Computed values

According to GGA-PBEsol, a lone Ti ad-atom on Ta(100) (remark: the same calculation in r2SCAN+rVV10 missed its lab check on metal adatoms) has an adatom adsorption energy, E_ads = E(slab+atom) − E(slab) − E(atom) of -5.361 eV.
At the GGA-PBEsol level, a lone Au ad-atom on Ir(100) (remark: the same calculation in r2SCAN+rVV10 missed its lab check on metal adatoms) shows an adatom adsorption energy, E_ads = E(slab+atom) − E(slab) − E(atom) of -4.067 eV.
According to GGA-PBEsol, a lone Pt ad-atom on Au(111) (remark: the same calculation in r2SCAN+rVV10 missed its lab check on metal adatoms) has an adatom adsorption energy, E_ads = E(slab+atom) − E(slab) − E(atom) of -4.432 eV.
According to GGA-PBEsol, a single Mo atom adsorbed on the Ag(111) surface at a biaxial tensile strain of 3% (remark: the same calculation in r2SCAN+rVV10 missed its lab check on metal adatoms) has an adatom adsorption energy, E_ads = E(slab+atom) − E(slab) − E(atom) of -2.208 eV.